Computed values

crystal, space group, case, method, result, observed
stannite CuInMn₂Se₄, -, uniaxial [110] strain of +0.5%, r²SCAN, electron effective mass 0.23 m_e, -
cubic Cu₂PbSn₃, #224, -, HSE, ΔH_f 0.1 eV atom⁻¹, -
orthorhombic AsPSnZn, #24, uniaxial [100] strain of +1.2%, r²SCAN, theoretical minimum direct band gap 0.709 eV, -
orthorhombic lead hexafluorozirconate, #67, -, SevenNet-0+D3(BJ) (machine-learned potential), ΔH_f -3.2 eV atom⁻¹, -
hcp Co, P63/mmc, -, GGA-PBEsol, density 9.467 g/cm³; avg. NN distance r_NN 2.435 Å; a 2.455 Å; cell length c 3.961 Å; average nearest-neighbor distance at the 12-coordinate Co site 2.445 Å, "density 8.9 g/cm³ (α, hcp, 293 K), a = 2.506, c = 4.065 Å (hexagonal)"
triclinic Al₈Fe₉In₄, #1, "+2.25% (100) biaxial strain, out-of-plane dimension fixed", GGA-PBEsol, "near-Fermi-level density of states (DOS, window half-width ≈ 0.4 eV) 0.625 states/eV per atom; DOS spin polarization near E_F -39.72 %; maximum atom-resolved spin moment 2.177 μ_B; strain energy per atom 12.99 meV atom⁻¹; avg. in-plane stress (+ = tension) 6.018 GPa", -
tetragonal CdO₃Sr₂, #139, -, SevenNet-l3i5 (machine-learned potential), bulk modulus 85 GPa, -
monoclinic MoRe₂Te₆, #12, P = 8 GPa, r2SCAN+rVV10, a 16.54 Å; b-axis length 3.327 Å; cell length c 7.715 Å; density 10.34 g/cm³; avg. NN distance r_NN 2.636 Å; smallest first-neighbour distance of molybdenum 2.710 Å, -